Computed values

crystal  space group  system  method  result
In₅Lu₃  Cmmm, no. 65  using the Sc₃In₅ cell parameters  r2SCAN  incompressibility 88 GPa
CoYZn₄  F4̄3m, no. 216  under 7.5 GPa pressure  r2SCAN  atomic volume 14.3 Å3/atom